First-principles data

When Ni(CH3CH(CH3)NCHCNCH(CH3)CH3)(iPr-dad) adsorbed on Si-terminated NiSi2(111) (iPr-dad: 1,4-diisopropyl-1,4-diazabutadiene) is calculated with rev-vdW-DF2, the nearest surface Si distance from adsorbate Ni is 2.16 Å, the shortest Ni-Ni bond length at the adsorbate/surface interface is 2.64 Å, the nearest surface Si distance from adsorbate N is 1.76 Å, the nearest surface Si distance from adsorbate C is 1.95 Å, the nearest surface Ni distance from adsorbate C is 2.12 Å and the max. C-C bond length (adsorbate) is 1.53 Å.
When Ni(CO) adsorbed on Ni-terminated δ-Ni2Si(100) (axes b < a < c) is calculated with rev-vdW-DF2, the nearest surface Si distance from adsorbate Ni is 2.35 Å, the shortest Ni-Ni bond length at the adsorbate/surface interface is 2.40 Å, the Ni–C bond distance in the adsorbate is 1.77 Å and the C–O bond distance in the adsorbate is 1.15 Å.
When Ni(dmap) adsorbed on Ni/Si-terminated NiSi(010) (axes b < a < c) (dmap: 1-dimethylamino-2-propoxide) is calculated with rev-vdW-DF2, the nearest surface Si distance from adsorbate Ni is 2.19 Å, the shortest Ni-Ni bond length at the adsorbate/surface interface is 2.45 Å, the nearest surface Si distance from adsorbate O is 1.68 Å, the max. C-C bond length (adsorbate) is 1.53 Å, the C–O bond distance in the adsorbate is 1.44 Å and the Ni–N bond distance in the adsorbate is 2.06 Å.